{"compound": "ZnSiN2", "space_group": "No. 156", "method": "PBEsol", "electron band mass [m_e]": 0.22}